- Rh2In2Sn (space group P4/mbm), (100) surface, 7.1 Å film: r2SCAN+SOC calculated band-gap energy 0.00 eV
- FeCuAs2O6 (space group R3, rhombohedral): HSEsol (remark: doubtful: the cells may be in different spin or electronic states, so their differences needn't come from the stated change) calculated band-gap energy 0.45 eV